Simulation summary

* BeSiSb2 (I-42d): DFT-r2SCAN net magnetic moment μ 0.0 μB per atom
* Cs2In2TeS3 (No. 8): r²SCAN+rVV10 density 4.18 g/cm^3, energy above the lowest-energy combination of other phases 66 meV atom⁻¹, energy of cohesion 3.40 eV per atom
* LiDy2VO6 (No. 6): DFT-HSE06 (remark: 4f levels left out) theoretical band gap Eg 2.4 eV
* MnFeNi2B4 (No. 25): DFT-r2SCAN largest local moment 2.36 μB, magnetization 0.81 T, abs(P(EF)) 20 %, ferromagnetic stabilization energy relative to the lowest competing magnetic order 10.2 meV per magnetic atom
* ScZr3C4 (Pm-3m): G0W0 from r²SCAN G0W0 electron lifetime at 2 eV 17.6 fs, inelastic mean free path (IMFP) of 2 eV electrons from G₀W₀ 15.8 nm, inelastic mean free path (IMFP) of 5 eV electrons from G₀W₀ 2.5 nm, G0W0 quasiparticle lifetime of holes 2 eV below the Fermi level 4.5 fs, hole IMFP at 2 eV (G0W0) 1.4 nm
* Sc3AlO6 (No. 148), temperature: 300: Boltzmann equation in r²SCAN directionally averaged lattice contribution to the thermal conductivity at 300 K (DFT, r2SCAN) 17.2 W/m-K, smallest eigenvalue of the κL tensor at 300 K (r2SCAN-BTE) 15.66 W/m-K, ratio of κL in the most conductive direction to that in the least conductive at 300 K (Boltzmann transport, r²SCAN) 1.15, mean phonon Γ/ω at 300 K (r2SCAN BTE) 1.13 %, proportion of κL due to wave-like phonon tunnelling at 300 K (Boltzmann equation, r2SCAN) 4.52 %
* CoFeN2 (No. 115): DFT-r2SCAN V/N 10 Å3/atom
* TaSn2 (No. 180), spin-orbit: if heavy: the Boltzmann equation for a metal (on r²SCAN's electron-phonon coupling, with PBEsol's spin-orbit correction) intrinsic (phonon-limited) resistivity ρ at 300 K 71.47 μΩ·cm, electrical resistivity due to phonon scattering at 300 K in the direction of highest conductivity (r²SCAN plus any spin-orbit coupling correction) 65.10 μΩ·cm, resistivity along the most resistive direction divided by that along the least resistive (r²SCAN, any spin-orbit correction included) 1.15, electron λ_mfp(300 K) 4.0 nm, Drude momentum relaxation time of electrons at 300 K in r2SCAN, with any spin-orbit coupling correction included 7.7 fs, ρ(300 K) for 8 nm × 8 nm wire (r2SCAN, SOC-corrected where applicable) 81.3 μΩ·cm
* Cu14GaGe (No. 38): DFT-r2SCAN net magnetic moment μ 0.0 μB per atom
* V3WN4(30-31) slab (No. 187): DFT-r2SCAN surface energy σ 3.0 J m⁻²
* MgSi2As2Br2 (No. 166), temperature: 300: Boltzmann equation in r²SCAN+rVV10 directionally averaged lattice thermal conductivity κL at 300 K from the r2SCAN phonon BTE 19.66 W/m-K, smallest eigenvalue of the κL tensor at 300 K (r2SCAN-BTE) 0.91 W/m-K, κL,max/κL,min (r2SCAN+vdW, 300 K) 32.0, mean phonon Γ/ω (r2SCAN+vdW, 300 K) 1.0 %, proportion of κL due to wave-like phonon tunnelling at 300 K (Boltzmann equation, r2SCAN) 0.00 %
* NbNiIr(201) slab (No. 62), treated as non-magnetic: DFT-r2SCAN surface energy σ 2.5 J m⁻²